Computed values

[DFT (r2SCAN)] cubic Hf3N6W [Ia-3, No. 206], spin polarization neglected: atomic volume = 12 Å³/atom